First-principles data

According to HSE06, a Cr(Al) center in a-O60Al40 (remark: this method missed its lab check; a learned potential made the glass; only 2 of 6 sites gave a value) has a σ of the vertical level E − EV over sites, q = +3 → +2 of 1.03 eV.
According to HSE06, the (La(Zr) + La(Zr)) complex in zircon-type ZrSiO4 (remark: the host may rearrange around La_Zr–La_Zr(+1)) has a (1+/0) level relative to the valence band maximum of 0.42 eV and a (1+/0) level's depth below the conduction band minimum of 6.05 eV.
At the r2SCAN+SOC level, GaV2N MAX phase shows a vanadium orbital moment m_orb for S ∥ a of -0.013 μ_B.
According to r2SCAN+SOC, tetragonal AlZnCo2 (#123) has an orbital moment of Co for c-axis magnetisation of 0.049 μ_B and a cobalt orbital moment m_orb for S ∥ a of 0.044 μ_B.
At the r2SCAN+U level, monoclinic RhMnSbO6 (#15) shows a Js of 0.36 T and a spin polarization at the Fermi level of 100 %.
According to r²SCAN, cubic Mo4GaSe8 (#216) has an electron band mass of 11.00 m_e.
According to r²SCAN, hexagonal Ru2Sm (#194) has a TN (without 4f moments) of 131 K, a molecular-field ordering temperature without the contribution of the 4f moments of 177 K and a paramagnetic Curie temperature θp with 4f moments omitted of 113 K.
At the HSE06 level, a W(i) center in Si (silicon) shows a zero-phonon line energy E_ZPL for capture of an electron by the defect with charge +1 of 0.73 eV, a Franck–Condon shift for electron capture at charge +1 of 0.10 eV, an emission peak energy for radiative electron capture in charge state +1 of 0.63 eV and an emission FWHM at 300 K for electron capture in charge state +1 of 0.18 eV.
According to r²SCAN, cubic Ni4MgYb (#216) has a DOS-weighted average of E − EF over occupied Yb 5d states of -2.86 eV, a DOS-weighted average of E − EF over occupied Yb 4f states of -0.95 eV and a DOS-weighted average of E − EF over occupied Ni 3d states of -1.83 eV.
According to r2SCAN with HSE06 band edges, an O(i) center in orthorhombic Hf2MgO5 (#63) has a (2+/1+) level relative to the valence band maximum of 0.45 eV.
At the r²SCAN level, orthorhombic Ga5Pt3La2 (#72) shows a La-site field-gradient asymmetry parameter of 0.44.
According to optB88-vdW, MgCu2 (Fd-3m) has a C33 of 127 GPa, a C44 of 43.1 GPa and a C66 of 43.1 GPa. Experimentally, it has a C44 of 42.3 GPa.
According to r2SCAN with HSE06 band edges, a Cu(i) center in cubic K3P6N11 (#213) (assuming phase equilibrium with the bulk decomposition products) has a formation energy (charge -1, Fermi level at VBM) of 6.88 eV.
At the r²SCAN level, hexagonal In2ZnLa6 (#189) shows a magnitude of CQ(In) of 324 MHz and a highest-frequency In NQR line of 54.1 MHz.
According to r²SCAN, cubic SnCuIrMg (#216) has a lowest plasmon energy of 16.90 eV.
At the r²SCAN level, cubic InRhFeHf (#216) shows a nearest-neighbour Rh–In distance of 2.78 Å.
At the r²SCAN level, Mg2Si2AsP3 (C2) shows a square root of the per-axis mean-square displacement (MSD) of Mg at 298 K of 0.108 Å, a square root of the per-axis mean-square displacement (MSD) of Si at 298 K of 0.083 Å, a square root of the per-axis mean-square displacement (MSD) of As at 298 K of 0.089 Å and a square root of the per-axis mean-square displacement (MSD) of P at 298 K of 0.088 Å.
At the r2SCAN+SOC level, tetragonal FeMn2Cr (#123) shows a magnetocrystalline anisotropy K of -0.36 MJ/m³ and a MCA energy of -0.028 meV per magnetic atom.
According to r²SCAN, Cs3Rb2UO6 (C2/m) has a Curie point of 16 K, a spin-wave stiffness of 112 meV Å² and an exchange stiffness A of 0.17 pJ/m.
According to GW (G₀W₀@r2SCAN), orthorhombic CuYSrSe3 (#63) has a theoretical bandgap of 2.3 eV.
At the r2SCAN+SOC level, hexagonal MnSc6P2 (#189) shows an orbital moment of Mn for c-axis magnetisation of 0.009 μ_B and a manganese orbital moment m_orb for S ∥ a of 0.009 μ_B.
According to r²SCAN, rhombohedral CuRb6F12 (#148) has a separation between the spin-up and spin-down conduction band minima of 1.46 eV.
At the r2SCAN+SOC level, hexagonal FeTi6As2 (#189) shows a m_orb(Fe) for M ∥ b of 0.012 μ_B and a Fe orbital moment for magnetization along [210] of 0.011 μ_B.
According to r2SCAN with HSE06 band edges, a Nb(Mo) center in triclinic MoNb2O8 (#1) (at the chemical potential limit most favorable to the defect) has a defect formation enthalpy with the Fermi energy at midgap of 1.00 eV.
At the r²SCAN level, recoil-free γ-ray resonance absorption by gold-197 in tetragonal AuLaCa2Ba (#123) shows a gold quadrupole splitting Δ of 4.05 mm/s, an Au-site Vzz of 38.2 ×10²¹ V/m² and an Au-site field-gradient asymmetry parameter of 0.00.
At the r2SCAN+SOC level, orthorhombic Zn4RhMn (#71) shows a manganese orbital moment m_orb for S ∥ a of 0.016 μ_B and an orbital magnetic moment of manganese with spins along [0 0.12 1] of 0.020 μ_B.
According to r2SCAN+SOC, V8Mn2Fe (C2/m) has an orbital magnetic moment of manganese with spins along [1 0 −0.16] of 0.009 μ_B, an orbital magnetic moment of iron with spins along [1 0 −0.16] of 0.031 μ_B, an orbital magnetic moment of manganese with spins along [0.30 0 1] of 0.010 μ_B and an orbital magnetic moment of iron with spins along [0.30 0 1] of 0.030 μ_B.
According to r2SCAN+SOC, orthorhombic Au4Cu3Mn (#51) has a manganese orbital moment m_orb for S ∥ a of -0.004 μ_B and an orbital moment of Mn for c-axis magnetisation of 0.001 μ_B.
At the r²SCAN level, tetragonal Pb3Au (#121) shows an Au-site Vzz of 7.24 ×10²¹ V/m², an Au-site field-gradient asymmetry parameter of 0.93, a magnitude of CQ(Au) of 95.7 MHz and a highest-frequency Au NQR line of 54.3 MHz.
At the r²SCAN level, Mo2NiIr (Pmm2) shows a shear modulus of elasticity of 136 GPa, a Young's modulus of elasticity of 353 GPa, a lateral contraction ratio ν of 0.30, a theoretical density of 13.2 g/cm3, a bulk modulus under hydrostatic loading of 292 GPa and a universal anisotropy factor AU of 0.29.
At the r²SCAN level, orthorhombic PdLa3Ge3 (#44) shows a theoretical bandgap of 0.0 eV.
At the r²SCAN level, Ba2AcIrO6 (C2/m) shows an Ir-site Vzz of 25.6 ×10²¹ V/m², an Ir-site field-gradient asymmetry parameter of 0.03, a magnitude of CQ(Ir) of 505 MHz and a highest-frequency Ir NQR line of 253 MHz.